Calculated properties

calomel (HgCl), +2% biaxial strain in the (100) plane, other dimensions held by rev-vdW-DF2 (remark: doubtful) → hole mass (harmonic mean over directions) 1.196 m_e
Mo1 O4 Sn1 (Cmmm) by DFT (PBE) → lattice constant a 6.737 Å, lattice constant b 6.756 Å, lattice constant c 3.223 Å, density 6.309 g/cm³, mean distance to the nearest neighbour 2.048 Å, shortest distance from Sn to its first shell of neighbours 2.098 Å
Cd5 Mg1 Te6 (C2/m) by DFT (r2SCAN) → mean distance from the Mg site to its 2 nearest neighbours 2.998 Å
Br3 Cs2 Ge2 I3 (Pmmm) by DFT (PBE) → volume 39.6 Å³/atom